First-principles data

When Hf4FeNi intermetallic (I422, no. 97) is calculated with r2SCAN, the average volume per atom is 18.0 Å3/atom. When Ca2ScGaO (P4/mmm) is calculated with r2SCAN, the average volume per atom is 19.6 Å3/atom.